First-principles data

compound; system; functional; remark; net unpaired spin inside the atomic Voronoi polyhedron [electrons]; PAW-sphere s spin population of the atom [electrons]; p contribution to the site's PAW-sphere spin magnetisation [electrons]
diamond cubic silicon; defect pair of Au at a substitutional site and a F interstitial defect, charge -1, spin 1/2, about Cs symmetry, nucleus: Si with 3 Si at 2.32 to 2.36 Å and 1 Au at 2.43 Å, with the most spin; DFT-HSE06; sensitive to the k-mesh; 0.270; 0.024; 0.104